Computed values

PET-OMat-S (machine-learned potential) gives BaSn2Te3 in P-3m1 a B_0 of 35 GPa.
rVV10 gives MoWS2Se2 in #8 an average volume per atom of 20 Å3/atom.